| Crystal | Space group | Case | Method | Remark | Result |
|---|---|---|---|---|---|
| Ti2NbCN2 | I4mm | on the lattice of Hf2NbCN2 | DFT (PBEsol) | - | computed E$_{g}$ 0.00 eV |
| monoclinic Pd$_{2}$Pt$_{2}$GeSi | Cm | - | DFT (PBEsol) | - | V/N 15.7 Å³ per atom |
| tetragonal ZrGeO$_{4}$ | P$\bar{4}$m2 | - | WC | - | computed lowest direct bandgap 0.936 eV |
| ScIn2GaN4 | Cm | -1% biaxial strain in the (001) plane | DFT-LDA | - | strain energy 2.053 meV/atom; average in-plane stress (tensile positive) -2.386 GPa |
| orthorhombic intermetallic Mo$_{3}$Fe$_{3}$Sn$_{2}$ | Amm2 | - | AM05 | doubtful: it includes the strain energy of another functional's geometry | enthalpy of formation 0.16 eV per atom |
| tungsten molybdenum selenide (WMoSe$_{4}$) | - | sheet, +2.4% uniaxial strain along a shortest lattice vector | GFN1-xTB (tight binding) | - | lowest zone-centre optic mode frequency (negative when imaginary) 85.17 cm⁻¹ |
| orthorhombic intermetallic PtIr$_{2}$Al$_{6}$ | Pmmm | -0.5% biaxial strain in the (001) plane | r2SCAN meta-GGA | - | DOS within ~0.2 eV of E$_{F}$ 0.358 states/eV per atom |
| monoclinic titanium iridium platinum silicide (Ti$_{2}$IrPtSi$_{4}$) | Pm | +1% uniaxial strain along [010] | DFT (PBE) | - | V/N 14.7 Å³ per atom |
| rhombohedral manganese nickel oxide (Mn$_{3}$Ni$_{3}$O$_{8}$) | R$\bar{3}$m | - | PBE+U | - | unit-cell parameter a 6.002 Å; c 14.58 Å |
| VNbCSi | R3m | - | PET-MAD-S 1.6 (machine-learned potential) | - | enthalpy of formation -0.49 eV per atom |
| trigonal HfSSe | P3m1 | - | HSE06 hybrid DFT | - | computed lowest direct bandgap 2.391 eV |
| Sn2BiTaO6 | R-3 | - | r²SCAN+rVV10 | doubtful: it includes the strain energy of another functional's geometry | enthalpy of formation -1.93 eV per atom |